NO adsorbed on the Mo(110) surface precovered with 10.7 × 10^14 CO/cm², supercell area of 1.12 nm²; rev-vdW-DF2; shortest adsorbate-to-substrate N–Mo bond distance: 2.00 Å; shortest adsorbate-to-substrate O–Mo bond distance: 2.06 Å; nitrogen–oxygen bond length in the adsorbate: 1.43 Å
adsorbed (CH₃)₃CN on tetragonal MoSi₂(112) (Si termination, 7.3 N/nm² preadsorbed), supercell area of 1.24 nm²; rev-vdW-DF2 (remark: the surface itself rearranges; an adsorbed state may be short-lived; the layer has a lower arrangement that the search missed; may include a further rebuilding of the surface); shortest adsorbate-to-substrate N–Mo bond distance: 2.44 Å